Calculated properties

At the PBEsol + non-self-consistent spin-orbit coupling on rescaled r²SCAN geometries level, a freestanding 1.68 nm thick membrane with (100) surface orientation, made of PtSi (space group Pnma) (atomic layers: 24, termination: Si on Pt (both faces), unrelaxed first interlayer spacing: 0.96 Å, temperature: 300 K, current direction: [010]) (remark: not checked against measurements) shows a ballistic conductance per width of 7.39 G₀/nm, a ballistic conductance per cross-sectional area of 0.341 ×10¹⁵ S/m², a ratio to the bulk's ballistic conductance per area of 0.840 and a ratio to the bulk's conductivity (at the same constant relaxation time) of 0.722.
According to RPBE on rescaled PBEsol geometries, a freestanding 0.68 nm thick membrane with (111) surface orientation, made of Pt (space group Fm-3m) (thickness: 3 atomic layers, top-side adsorbate: ordered N at 7.5 atoms/nm², temperature: 300 K, transport direction: [10-1]) (remark: not checked against measurements) has a ballistic conductance per width (Fermi level shifted by -0.2 eV) of 10.3 G₀/nm, a ballistic conductance per width (Fermi level shifted by -0.1 eV) of 9.77 G₀/nm, a ballistic conductance per width (Fermi level shifted by +0.1 eV) of 7.58 G₀/nm and a ballistic conductance per width (Fermi level shifted by +0.2 eV) of 7.33 G₀/nm.